Computed values

With r²SCAN+U, we obtain for TlPu2Br6 [P-31m] a Tl 6s electron count per atom (filled states) of 2.0, a thallium 6s band centre (filled states only, valence band top at zero) of -6.10 eV, a Tl 6p electron count per atom (filled states) of 0.7, a Pu 6d electron count per atom (filled states) of 1.6, a Pu 5f electron count per atom (filled states) of 5.6 and a plutonium 5f band centre (filled states only, valence band top at zero) of -1.31 eV.
With r²SCAN+rVV10, we obtain for KErSnI₆ [P312] an electron band mass of 2.60 m₀.
With DFT-r2SCAN, we obtain for Sc₂Nb₄Zn₃C₃ [C2/c] an orbital-resolved DOS at EF for Sc 3d (eV⁻¹ per Sc atom) of 0.63, an orbital-resolved DOS at EF for Nb 4d (eV⁻¹ per Nb atom) of 0.73, an orbital-resolved DOS at EF for Zn 3d (eV⁻¹ per Zn atom) of 0.017 and an orbital-resolved DOS at EF for C 2p (eV⁻¹ per C atom) of 0.13.
Calculations on Hf₂SiP₃ [P4̄m2] with DFT-r2SCAN yield an orbital-resolved DOS at EF for Hf 5d (eV⁻¹ per Hf atom) of 0.25, an orbital-resolved DOS at EF for Si 3p (eV⁻¹ per Si atom) of 0.16 and an orbital-resolved DOS at EF for P 3p (eV⁻¹ per P atom) of 0.22.
With DFT-r2SCAN, we obtain for Cs₄B₂O₅ [Cm] a calculated band gap Eg of 3.1 eV.
Calculations on K₂PtF₈ [C2/m] with DFT-r2SCAN yield an n-type DOS effective mass of 29 m₀, an effective conduction band density of states (300 K) of 3.8e+21 cm⁻³, a spacing of the two lowest conduction bands in the spin channel of the CBM of 2.01 eV, a mh of 48 m₀, a hole density-of-states effective mass of 21 m₀ and an effective DOS Nv (T = 300 K) of 2.5e+21 cm⁻³.
Calculations on Y2Ni2Sn3 [Cmcm] with DFT-r2SCAN yield an optical reflectivity R at 450 nm of 46 %, an optical reflectivity R at 550 nm of 46 %, an optical reflectivity R at 633 nm of 50 % and an optical reflectivity R at 650 nm of 51 %.
With DFT-r2SCAN, we obtain for TlAcTa2O7 [P4/mmm] a mn* parallel to the (001) plane of 0.38 m₀.
Calculations on Ag3AsS3 [R3c] with r²SCAN shifted to the HSE06 gap yield a calculated excess of the optical onset over the energy gap of 0.67 eV, a direct absorption edge (α = 10 μm⁻¹) of 3.01 eV, an absorption coefficient at 589 nm from direct transitions of 0.00 per μm and an ideal solar cell efficiency for a 0.5 μm thick absorber with direct absorption only of 7.4 %.
Calculations on Gd₂RuAl₃ [P6₃/mmc] with DFT-r2SCAN yield a bare conduction-electron plasma energy Ep of 2.74 eV, a first (lowest) plasmon energy of 15.09 eV, an opaque-surface solar absorptance α_sol of 45 %, a T_lum (film thickness 10 nm) of 21 %, a spectral width of the hyperbolic regime of 0.00 eV and an average interband ε₂ between 800 and 2500 nm of 32.
Calculations on YPd₂Au₃ [Imm2] with DFT-r2SCAN yield an interband imaginary permittivity ε″ at 3 eV of 11 and an interband imaginary permittivity ε″ at 5 eV of 7.5.
Calculations on Co₃Ta₂Se₈ [Pbam] with DFT-r2SCAN yield a mean net atomic charge of Co from Bader analysis of 0.48 e, a mean net atomic charge of Ta from Bader analysis of 1.71 e and a mean net atomic charge of Se from Bader analysis of -0.61 e.